Computed values

h-BN (P63/mmc), C on B's site next to N on B's site, at the measured lattice, charge 0, spin 1/2, about C1 symmetry, nucleus: B with 3 N at 1.43 to 1.44 Å, 2.42 Å from the atom with the most spin, the lower in isotropic coupling's size of 2 such
functional: r²SCAN on HSE06 geometries
boron-11 quadrupole coupling constant (QCC): 3.63 MHz
site spin magnetisation (Voronoi-cell integration): 0.013 electrons